Calculations on Y₂Rh₅Ge₂Bi [P4/mbm] with DFT-r2SCAN yield a mean interband ε2 from 800 to 2500 nm of 29. With DFT-r2SCAN, we obtain for CrAlGe [Fdd2] a mean interband ε2 from 800 to 2500 nm of 26. Calculations on Y₂ScAuN [P4/mmm] with DFT-r2SCAN yield a mean interband ε2 from 800 to 2500 nm of 18. With DFT-r2SCAN, we obtain for Mn₅Ga₂Si [I4/mmm] a mean interband ε2 from 800 to 2500 nm of 30. With DFT-r2SCAN, we obtain for Y3RhGa3Si2 [P-62m] a mean interband ε2 from 800 to 2500 nm of 16. Calculations on La2SnSi2 [P4/mbm] with DFT-r2SCAN yield a mean interband ε2 from 800 to 2500 nm of 37. With DFT-r2SCAN, we obtain for ZrCr₅P₃ [P2₁/m] a mean interband ε2 from 800 to 2500 nm of 41. With DFT-r2SCAN, we obtain for MgPd₄Cu₃ [P4/mmm] a mean interband ε2 from 800 to 2500 nm of 22. Calculations on Ti₅O₂ [C2/c] with DFT-r2SCAN yield a mean interband ε2 from 800 to 2500 nm of 35. With DFT-r2SCAN, we obtain for La₂Ni₃AgAs₄ [P4̄m2] a mean interband ε2 from 800 to 2500 nm of 27. With DFT-r2SCAN, we obtain for Lu₂NS [P6₃/mmc] a mean interband ε2 from 800 to 2500 nm of 1.2. Calculations on Sm2Ru5Ga9 [I4/mmm] with DFT-r2SCAN yield a mean interband ε2 from 800 to 2500 nm of 21. With DFT-r2SCAN, we obtain for Ir₂ZnGe [P4/mmm] a mean interband ε2 from 800 to 2500 nm of 26. Calculations on Mg₄Ru₅P₂ [Pbam] with DFT-r2SCAN yield a mean interband ε2 from 800 to 2500 nm of 22. With DFT-r2SCAN, we obtain for La₃RhPd₂Sn₃ [P6̄2m] a mean interband ε2 from 800 to 2500 nm of 20. With DFT-r2SCAN, we obtain for Sc₃Ni₈Zn [R3m] a mean interband ε2 from 800 to 2500 nm of 53.